First-principles data

[r²SCAN on HSE06 geometries] diamond-cubic Ge (space group Fd-3m), Si on Ge's site next to interstitial H, at the measured lattice, charge 0, spin 1/2, about C3v symmetry, nucleus: Ge with 1 H at 1.74 Å and 3 Ge at 2.41 to 2.42 Å, with the most spin (remark: this charge is never the stable one; probably depends on the cell's size): integrated spin magnetization in the atom's Voronoi volume = 0.178 electrons
[harmonic transition-state theory on rev-vdW-DF2] reaction Ru(EtCp)2* → Ru(cyclo[C(CHCH3)CHCHCHCH])(EtCp)* + H* on Al-terminated RuAl(100) precovered with 1.2 (EtCp) per nm², supercell area of 1.61 nm² (remark: this method missed its lab check on clean surfaces' barriers; the layer rearranges into a higher form than its reference, and a lower one may exist; the search may have missed a lower arrangement of the layer; may be too fast, as any rise to the separated fragments isn't counted): log10 of the forward rate constant in s⁻¹ at 200 °C = -2.0, log10 of the forward rate constant in s⁻¹ at 300 °C = 0.5, log10 of the forward rate constant in s⁻¹ at 400 °C = 2.3, base-10 logarithm of the reaction probability per incident gas molecule at 300 °C, if not blocked by the layer = -10.2
[ωB97X-D3(BJ)] gaseous WCl3F2: μ = 0.11 D
[HSE06] c-diindium trioxide, Tc substitutional on In, charge +3, spin 1/2, on the In site with 6 O at a mean 2.19 Å, about C2 symmetry, nucleus: In with 5 O at 2.12 to 2.18 Å, 3.49 Å from the atom with the most spin, mean of 2 alike (remark: the isotropic part lacks core polarization): A(¹¹⁵In) principal value (smallest in magnitude) = 31.1 MHz, principal ¹¹⁵In hyperfine coupling constant of intermediate magnitude = 31.4 MHz, A(¹¹⁵In) principal value (largest in magnitude) = 34.6 MHz
[r²SCAN+rVV10] α-Al₂O₃(1-102) (initially bare) at a coverage of 6.6 HF/nm², 1.22 nm² supercell: mean net atomic charge (Bader) of added H with 1 O neighbors = 0.66 e, average H–O distance for added H with 1 bonded O neighbours = 0.985 angstrom
[LAK on r²SCAN geometries] a-InGaZnO (In:Ga:Zn = 2:3:1), O atom (bonded to 1 In, 1 Ga and 1 Zn at 1.84 to 2.12 Å), melt-quench model no. 8, without defects (remark: such values missed their lab check; a learned potential made the glass): ¹⁷O NMR quadrupolar coupling parameter C_Q = 4.05 MHz
[PBEsol ΔSCF on r²SCAN geometries] orthorhombic Hf₀.₅Zr₀.₅O₂ sandwiched between two TiN(111) electrodes with 5.6 extra O/nm², Zr atom (bonded to 6 O at 2.05 to 2.26 Å and 1 F at 2.25 Å; bonded to the added F; 3.0 Å into the orthorhombic Hf0.5Zr0.5O2 from the electrode's outer plane that the polarization points away from) at interstitial F (2.1 Å into the orthorhombic Hf0.5Zr0.5O2 from the electrode's outer plane that the polarization points away from) in a stack (remark: atoms' shifts narrowly missed their lab check; one small model of the interface; the oxide has a head-to-head domain wall; without the defect, a final state screened by an electron from the metal, up to 1 eV under the poorly screened one; a final state screened by an electron from the metal, up to 1 eV under the poorly screened one): E_B(Zr 3d, with defect) − E_B(Zr 3d, same atom without defect) = -0.08 eV, initial-state contribution to the Zr 3d core-level shift relative to the same atom without the defect = -0.27 eV, final-state contribution to the Zr 3d core-level shift relative to the same atom without the defect = 0.19 eV
[r²SCAN] Si dangling bond (backed by three Si) with added H near the interface of HfO2/SiO2 on Si(001), at a depth of 0.6 Å in Si, measured from interface 1 between its upper (001) face and SiO₂ (remark: one site in one model; shallow levels aren't counted; a lower structure may be missing): stable charge q for E_V ≤ E_F ≤ E_C of Si = 0.00 e